crystal & system & functional & remark & C 1s binding energy (referenced to the vacuum level of the adsorbate-free surface, calibrated to one measured line) [eV] \\
\hline
F-terminated amorphous HfO2 (6.7 F nm⁻²) & C atom (bonded to 3 H and C; C-C 1.52 Å) of intact adsorbed Ru(EtCp)2, coverage 0.84 per nm² & HSE06 ΔSCF on r²SCAN+rVV10 geometries & its lab check passed, but had no case like this; one small patch, and a learned potential made the glass; the surface is metastable, as it has a lower form & 290.04 \\